According to r2SCAN, AlGaHgNi3 in No. 47 ((001)-plane biaxial strain: +1%) has a longest distance from Ga to its first shell of neighbours of 2.519 Å and a strain normal to the (001) plane of -1.217 %.